InGaN2 (Cc, no. 9) by DFT (r2SCAN) => cell parameter a 6.760 Å, cell parameter along the b axis 11.63 Å, c 5.431 Å